DFT results

| Formula | Symmetry | Functional | v_L (polycrystal) [km s⁻¹] | Speed of sound (shear waves, polycrystal) [km s⁻¹] | Debye temperature derived from elastic moduli [K] |
|---|---|---|---|---|---|
| Ga3Al3As2PSb3 | P31m, No. 157 | PET-MAD-S 1.6+D3(BJ) (machine-learned potential) | 4.874 | 2.742 | 310.6 |